First-principles data

## cubic TiCoPdSn (F-43m, No. 216)
DFT (r2SCAN) results
unscreened free-electron (Drude) plasma energy: 2.22 eV
energy of the lowest plasmon mode: 14.19 eV
αs (opaque sample): 50 %
visible light transmittance of a 10 nm film: 31 %
average interband contribution to Im(ε) in the 800–2500 nm range: 31

## HfFe3B2 (P6/mmm)
DFT (r2SCAN) results
real part ε1 of the complex permittivity for 633 nm light: -0.48
ε2 at 633 nm: 22

## ScSnF7 (P21/c)
DFT (r2SCAN) results
calculated spin-orbit-corrected direct band-gap energy: 6.22 eV

## monoclinic Ru2Ir (Cm, No. 8)
DFT (r2SCAN) results
atomic volume: 13.7 Å^3/atom

## monoclinic HgTcO4F (C2/m, No. 12)
hybrid DFT (HSE06) results
calculated electronic band gap: 3.74 eV

## ZnFeO(BO3) (Pmc21)
r²SCAN+U results
dNN(B–O): 1.35 angstrom
dNN(Fe–O): 1.89 angstrom
dNN(Zn–O): 2.01 angstrom

## monoclinic Pd8PtZn2 (C2/m, No. 12)
DFT (r2SCAN) results
formation energy: -0.26 eV per atom

## trigonal ordered W0.25Mo0.75Te0.5Se1.5 (P3m1, No. 156)
r²SCAN+rVV10 shifted to the HSE06 gap results
static refractive index n(0): 3.71
high-frequency dielectric constant ε∞: 13.7
refractive index at a wavelength of 589 nm: 4.34
birefringence Δn at long wavelengths: 0.787
double refraction for 589 nm light: 1.062
E_onset (direct absorption, α = 1/μm): 1.48 eV